With r2SCAN, we obtain for K<sub>2</sub>TiHF<sub>7</sub> [P2<sub>1</sub>/m] a theoretical smallest direct gap of 5.54 eV. With r2SCAN, we obtain for Ta<sub>4</sub>NbW<sub>5</sub> [P4/mmm] a DOS at the Fermi level of 0.74 per eV per atom.